First-principles data

α-cristobalite SiO2(101) with 4.9 single silanols per nm², band of the Si-O stretch of OH bonded to Si (mixed with the motion of the slab's own bonds; bend of OH bonded to Si; the higher in wavenumber of 2 such; 2 modes per cell) at the reacting site after the step O-H* + SiMe3(OEt) → O-SiMe2(OEt)* + CH4, 1.6 nm² cell; rev-vdW-DF2 (remark: such values missed their lab check in r2SCAN+rVV10; the product may have lower forms); intensity-weighted band centre (harmonic): 957 1/cm
magnesium oxide, nearest-neighbor B$_\text{Mg}$–Sc$_\text{Mg}$ pair, charge -1, Cs symmetry, local vibrational mode: the only one, mainly a stretch of O-B; RPBE at r2SCAN's lattice (remark: its lab check passed, but had no case like this); harmonic wavenumber: 1040 1/cm
β-Si$_{3}$N$_{4}$(0001) with surface densities of 6.0 nm⁻² for NH$_{2}$ and 6.0 nm⁻² for NH, band of the Si-N stretch of NH2 bonded to Hf and Si (4 modes per cell) at the reacting site after the step N-H* + HfCl4 → N-HfCl3* + HCl, simulation cell of 1.5 nm²; rev-vdW-DF2 (remark: such values missed their lab check in r2SCAN+rVV10; the product may have lower forms); intensity-weighted band centre (harmonic): 779 1/cm
hydroxylated α-Al2O3(0001), with 15.3 bridging OH per nm², band of the O-H stretch of OH bonded to two Al (one mode per cell) at the reacting site before the step O-SiMe3* + TiCl4 → O-TiCl3* + SiMe3Cl (earlier: SiMe3(NMe2) binds at O-H and loses NMe2 as HNMe2), 1.4 nm² cell; rev-vdW-DF2 (remark: such values missed their lab check in r2SCAN+rVV10); harmonic wavenumber: 3666 1/cm
zinc-blende ZnS, nearest-neighbor Vac$_\text{S}$–H$_\text{i}$ pair, charge +1, C2v symmetry, local vibrational mode: the 2nd highest of 3, a bend or wag of H across its bonds to Zn and Zn; HSE06 at r2SCAN's lattice; harmonic frequency calculated in the 64-atom host supercell with one k-point: 799 1/cm
Si(100)-(2×1):H with one H bonded to each Si of every dimer, band of the bend of CH bonded to two C and Si (mixed with the bend of CH bonded to two C; C-C stretch of CH bonded to two C; the highest in wavenumber of 3 such; one mode per cell) at the reacting site after the step Si-H* + CoCp2 → Si-C5H5* + CoH(C5H5), simulation cell of 1.2 nm²; PBEsol (remark: the product may have lower forms); harmonic wavenumber: 1191 1/cm
bixbyite indium oxide [Ia$\bar{3}$], nearest-neighbor Si$_\text{In}$–O$_\text{i}$ pair, charge +2, C1 symmetry, local vibrational mode: the highest of 5, mainly a stretch of O-O; r2SCAN (remark: its lab check passed, but had no case like this); harmonic wavenumber: 984 1/cm; harmonic vibrational frequency with ¹⁸O substituted for ¹⁶O at the defect O atom: 955 1/cm; harmonic LVM frequency (¹⁸O instead of ¹⁶O on one atom 1.37 Å away from the defect oxygen): 959 1/cm
amorphous InGaZnO4 with 6.9 OH per nm², band of the C-C stretch of CH3 bonded to C (mixed with the wag of SiH2 bonded to N and O; the lower in wavenumber of 2 such; 2 modes per cell) at the reacting site before the step O-H* + O-SiH2(NEt2)* → (O)2SiH2* + HNEt2 (earlier: SiH2(NEt2)2 binds at O-H and loses NEt2 as HNEt2), 1.2 nm² cell; PBEsol (remark: such values missed their lab check in r2SCAN+rVV10; one small patch, and a learned potential made the glass); intensity-weighted band centre (harmonic): 906 1/cm
OH-covered monoclinic HfO$_{2}$($\bar{1}$11) (2.3 terminal OH nm⁻², 2.3 bridging OH nm⁻²), band of the bend of OH bonded to two Hf (the higher in wavenumber of 2 such; 2 modes per cell) at the reacting site after the step O-H* + MoOCl4 → O-MoOCl3* + HCl, simulation cell of 1.3 nm²; rev-vdW-DF2 (remark: such values missed their lab check in r2SCAN+rVV10; other bonds also changed, which the equation doesn't show; the product may have lower forms); intensity-weighted band centre (harmonic): 982 1/cm
pristine Rh(111) slab, band of the antisymmetric N-C stretch of CH3 bonded to N (mixed with the rock of CH3 bonded to N; the lower in wavenumber of 2 such; one mode per cell) at the reacting site after the step SiMe3(NMe2) → SiMe3* + NMe2*, simulation cell of 1.0 nm²; rev-vdW-DF2 (remark: such values missed their lab check in r2SCAN+rVV10; the product may have lower forms); harmonic wavenumber: 989 1/cm
rutile germanium dioxide, nearest-neighbor F$_\text{O}$–N$_\text{O}$ pair, charge 0, C2v symmetry, local vibrational mode: the highest of 2; r2SCAN (remark: its lab check passed, but had no case like this; may lie within the host's longitudinal optical band); harmonic wavenumber: 915 1/cm; ν̃_harm (¹⁴N → ¹⁵N at the defect's N): 890 1/cm
carbon [Fd$\bar{3}$m], nearest-neighbor As$_\text{C}$–C$_\text{i}$ pair, charge +2, C1 but nearly Cs symmetry, local vibrational mode: the 2nd highest of 3 found about its light atoms; PBEsol at r2SCAN's lattice; harmonic wavenumber: 1630 1/cm
zinc oxide, nearest-neighbor N$_\text{O}$–Li$_\text{i}$ pair, charge 0, Cs symmetry, local vibrational mode: the 5th highest of 6, mostly of atoms other than the defect's N and Li, in a phonon gap; r2SCAN (remark: its lab check passed, but had no case like this); harmonic wavenumber: 357 1/cm; harmonic wavenumber after ¹⁶O → ¹⁸O isotopic substitution of one oxygen atom 1.91 Å from the defect's lithium: 342 1/cm
pristine Ir(111) slab, band of the antisymmetric C-H stretch of CH3 bonded to N (mixed with the C-H stretch of CH3 bonded to N; the 2nd highest in wavenumber of 3 such; 9 modes per cell) at the reacting site after the step Ti(NMe2)4 → Ti(NMe2)3* + NMe2*, simulation cell of 1.0 nm²; PBEsol (remark: such values missed their lab check in r2SCAN+rVV10; the product may have lower forms); intensity-weighted band centre (harmonic): 2933 1/cm
2H-tungsten diselenide [P6$_{3}$/mmc], nearest-neighbor O$_\text{Se}$–Vac$_\text{Se}$ pair, 2H polytype, at the measured lattice, charge -1, Cs but nearly C3v symmetry, local vibrational mode: the 2nd highest of 3; HSE06; harmonic wavenumber: 501 1/cm
pristine Mo(110) slab, band of the scissor of CH2 bonded to three Mo (one mode per cell) at the reacting site after the step Me* → CH2* + H* (earlier: Me is adsorbed alone), simulation cell of 1.1 nm²; r2SCAN+rVV10 (remark: such values missed their lab check in r2SCAN+rVV10; the product may have lower forms); harmonic wavenumber: 1408 1/cm; harmonic frequency with H replaced by D: 1020 1/cm
clean Si0.5Ge0.5(001)-2×1, band of the antisymmetric deformation of CH3 bonded to Si (2 modes per cell) at the reacting site after the step SiH3CH3(g) → SiH2CH3* + H* (at the two atoms of one dimer (bare Si and bare Si)), 2.5 nm² cell; r2SCAN+rVV10 (remark: the product may have lower forms); intensity-weighted band centre (harmonic): 1441 1/cm; harmonic frequency with H replaced by D: 1040 1/cm
gallium arsenide, nearest-neighbor C$_\text{As}$–Si$_\text{Ga}$ pair, charge 0, C3v symmetry, local vibrational mode: the 2nd highest of 4, 2-fold degenerate; PBEsol at r2SCAN's lattice; harmonic frequency calculated in the 64-atom host supercell with one k-point: 524 1/cm
boron nitride [F$\bar{4}$3m], nearest-neighbor H$_\text{i}$–H$_\text{i}$ pair, charge 0, C3v symmetry, local vibrational mode: the 3rd highest of 3, a bend or wag of H across its bond to B, 2-fold degenerate; r2SCAN; harmonic wavenumber: 1866 1/cm; harmonic vibrational frequency ω calculated with the smaller number of displacements used for comparing DFT functionals: 1872 1/cm; wavenumber ν̃ in the harmonic approximation for ²H on both H sites of the defect: 1372 1/cm
wurtzite AlN [P63mc], B on Al's site next to a vacancy of N, charge +1, Cs symmetry, local vibrational mode: the highest of 2; RPBE at r2SCAN's lattice (remark: may lie within the host's longitudinal optical band); harmonic wavenumber: 964 1/cm
monoclinic gallium oxide, nearest-neighbor C$_\text{O}$–Ga$_\text{i}$ pair, charge +3, at a 3-fold site of O, C1 symmetry, local vibrational mode: the only one found about its light atoms; PBEsol at r2SCAN's lattice (remark: its lab check passed, but had no case like this); harmonic wavenumber: 866 1/cm
bare Ge(100), with buckled dimers (p(2×2)), gain peak (mostly the symmetric C-H stretch of CH3 bonded to N) in the infrared difference spectrum (after less before, reacting groups only, field normal to the surface, 20 cm-1 line width) of the step Hf(NMe2)4 → Hf(NMe2)3* + NMe2*, 1.3 nm² cell; r2SCAN+rVV10 (remark: the product may have lower forms); harmonic wavenumber: 2951 1/cm